Computed values

BLYP run on Ru-Rh-Ni compound RuRhNi2 [I-4m2], (100) slab, 3.6-Å-thick slab finished: average DOS within approximately ±0.2 eV of the Fermi level = 1.803 states/eV per atom
DFT (LDA) run on Ir-Ni compound Ir3Ni, slab cut parallel to the (100) plane, thickness ≈ 8 Å, Pt substituted for the outermost Ir finished: average DOS within approximately ±0.2 eV of the Fermi level = 1.334 states/eV per atom, largest on-site spin moment = 0.002 Bohr magnetons
HISS run on ordered In0.25Ga0.75 [I4/mmm], (100) slab, 10.2-Å-thick slab (remark: doubtful) finished: average DOS within approximately ±0.2 eV of the Fermi level = 0.335 states/eV per atom
PBEsol+SOC run on Ti2VSn [P4/mmm] finished: average DOS within approximately ±0.2 eV of the Fermi level = 0.816 states/eV per atom
hybrid DFT (HSE06) run on RuIr3 [P4/mmm], (110) surface, 3.8 Å film finished: average DOS within approximately ±0.2 eV of the Fermi level = 1.280 states/eV per atom
GAM run on NiPt, (001) film, about 8 Å thick, with Fe for the outermost Ni finished: average DOS within approximately ±0.2 eV of the Fermi level = 0.913 states/eV per atom, spin polarization near the Fermi level = -63.41 %, largest on-site spin moment = 3.338 Bohr magnetons
hybrid DFT (HSE06) run on La-Pt-Cu-In compound La3Pt2CuIn3 [P-62m] finished: average DOS within approximately ±0.2 eV of the Fermi level = 0.467 states/eV per atom
DFT (r2SCAN) run on Pt3CuAl2 [P4/mmm], (110) surface, 4.0 Å film (remark: doubtful) finished: average DOS within approximately ±0.2 eV of the Fermi level = 0.304 states/eV per atom